Computed values

Compound & Symmetry & Case & Functional & DOS within ~0.4 eV of E_F [states/eV per atom] \\
\hline
AgCu3Ni2AlSn & Pmm2 & 2 + 2 superlattice & GGA-PBEsol & 0.452 \\